Ba2HfS4 (110) [I4/mmm]/MgB7 (011) [Imma] heterostructure / r²SCAN+rVV10 with HSE06 band edges / valence band lineup (Ba2HfS4 measured from MgB7) -1.19 eV / conduction band lineup (Ba2HfS4 measured from MgB7) -1.72 eV
MoS2 (0001) [P6_3/mmc] with a LaTe (100) [Fm-3m] overlayer / r²SCAN+rVV10 / d_min (film–substrate) 2.88 Å / interfacial dipole shift -1.95 eV
W (110) [Im-3m] with a CaF2 (110) [Fm-3m] overlayer / r²SCAN+rVV10 (remark: this method missed its lab check) / film electronic permittivity (out-of-plane) 2.21
Hf3Si2/BeTe (110) stack / r²SCAN with HSE06 band edges (remark: this method failed a lab check: a barrier's change between two contacts on one III–V crystal; this method failed a lab check: a barrier's change between two nitrides or other such compounds on Si or Ge) / Schottky barrier to the conduction band 1.66 eV / Schottky barrier to the valence band 0.74 eV
MgGa2/InAs (100) stack / r²SCAN / interfacial energy γ 0.11 J m-2
La2Zr2O7 (110) [Fd-3m] with a CsAuCl3 (112) [I4/mmm] overlayer / r²SCAN+rVV10 / work of separation 0.23 J m-2 / d_min (film–substrate) 2.79 Å / interfacial dipole shift 0.53 eV
film of NbGa3 (001) [I4/mmm] on Bi2Ti4O11 (100) [C2/c] / r²SCAN+rVV10 with HSE06 band edges (remark: this method failed a lab check: a barrier's change between two metals on one substrate) / Schottky barrier to the conduction band 0.43 eV / Schottky barrier to the valence band 3.13 eV
Ca4As2O (103) [I4/mmm]/MgAl2C2 (0001) [P-3m1] heterostructure / r²SCAN+rVV10 with HSE06 band edges / valence band lineup (Ca4As2O measured from MgAl2C2) -0.29 eV / conduction band lineup (Ca4As2O measured from MgAl2C2) -0.95 eV